Calculations on an O atom (neighbours Ga at 1.85 Å (which has 4 O), In at 2.06 Å (5 O), In at 2.26 Å (5 O); 3.21 Å from the defect) at an O vacancy (charge 0; the missing O was bonded to 3 In and 1 Zn; nearest metals Zn at 1.7 Å, In at 1.8 Å, In at 2.6 Å, In at 3.1 Å and In at 3.3 Å) in amorphous InGaZnO₄ cooled from the melt at 3 K/ps with r2SCAN with half a core hole (remark: such values missed their lab check; a learned potential made the glass) yield an O K-edge onset energy relative to that of the same atom in the defect-free cell of -0.63 eV and a change in oxygen K-edge X-ray absorption centroid energy from that of the same atom without the defect of -0.14 eV.
Calculations on an O atom (neighbours Ga at 2.02 Å (which has 5 O), Ga at 2.02 Å (5 O), In at 2.11 Å (5 O), In at 2.36 Å (6 O); 3.03 Å from the defect) at an O vacancy (charge 0; the missing O was bonded to 2 In and 2 Ga; nearest metals In at 1.8 Å, Ga at 1.8 Å, In at 2.1 Å, Ga at 2.3 Å and Ga at 3.7 Å) in a-InGaO (In:Ga = 2:1) with r2SCAN with a full core hole (remark: such values missed their lab check; a learned potential made the glass) yield an O K-edge onset energy relative to that of the same atom in the defect-free cell of 0.01 eV and a change in oxygen K-edge X-ray absorption centroid energy from that of the same atom without the defect of 0.20 eV.
With r2SCAN with half a core hole, we obtain for the O atom (of those within 4 Å) whose 1s level changes most at an O vacancy (charge +2) in a-InGaO (In:Ga = 1:5) (remark: such values missed their lab check; a learned potential made the glass; some sites aren't minima in HSE06; most sites include a lasting rearrangement of the glass) a ΔE_onset (O K-edge XAS, same atom with defect minus without, max over 38 sites) of 0.87 eV, a 1σ(ΔE_onset) for O K-edge absorption over 38 sites of 0.70 eV, a mean O K-edge threshold shift with respect to the defect-free structure at the same site, 4 sites bonded to 2 Ga of -1.35 eV, a mean O K-edge threshold shift with respect to the defect-free structure at the same site, 20 sites bonded to 3 Ga of 0.23 eV, a mean shift of the O K-edge absorption onset for the 4 sites coordinated by 2 In and 2 Ga, relative to the same atom in the defect-free structure of 0.20 eV and a mean shift of the O K-edge absorption onset for the 6 sites coordinated by 1 In and 2 Ga, relative to the same atom in the defect-free structure of -0.39 eV.
Calculations on an O atom (neighbours Ga at 1.87 Å (which has 4 O), Ga at 1.92 Å (4 O), Zn at 2.00 Å (4 O); 1.8 Å from the defect) at an O vacancy (charge +2; the missing O was bonded to 1 In, 1 Ga and 2 Zn; nearest metals Zn at 2.2 Å, Ga at 2.3 Å, Zn at 2.4 Å, In at 2.6 Å and Zn at 3.4 Å) in a-In–Ga–Zn–O with cation ratio In:Ga:Zn = 2:1:3 with r2SCAN with half a core hole (remark: such values missed their lab check; a learned potential made the glass) yield an O K-edge onset energy relative to that of the same atom in the defect-free cell of -0.03 eV and a change in oxygen K-edge X-ray absorption centroid energy from that of the same atom without the defect of -0.42 eV.
Calculations on an O atom (of a hydroxyl; neighbours Zn at 2.07 Å (which has 4 O), In at 2.12 Å (5 O); H at 0.974 Å; 0.97 Å from the defect) at interstitial H (charge +1; as a hydroxyl; nearest metals Zn at 2.4 Å, Zn at 2.5 Å, In at 2.6 Å, Ga at 2.6 Å and In at 2.7 Å) in a-In–Ga–Zn–O with cation ratio In:Ga:Zn = 1:3:2 with LAK with a full core hole on r2SCAN geometries (remark: such values missed their lab check; a learned potential made the glass) yield an O K-edge onset energy relative to that of the same atom in the defect-free cell of 1.59 eV and a change in oxygen K-edge X-ray absorption centroid energy from that of the same atom without the defect of 0.37 eV.
Calculations on an O atom (neighbours Ga at 1.81 Å (which has 4 O), Zn at 1.87 Å (4 O), Zn at 2.07 Å (5 O); 2.63 Å from the defect) at an O vacancy (charge +2; the missing O was bonded to 2 Ga and 2 Zn; nearest metals Ga at 2.2 Å, Zn at 2.4 Å, Zn at 2.5 Å, Ga at 2.6 Å and Ga at 3.2 Å) in a-GaZnO (Ga:Zn = 1:1) with LAK with a full core hole on r2SCAN geometries (remark: such values missed their lab check; a learned potential made the glass) yield an O K-edge onset energy relative to that of the same atom in the defect-free cell of -0.67 eV and a change in oxygen K-edge X-ray absorption centroid energy from that of the same atom without the defect of -0.28 eV.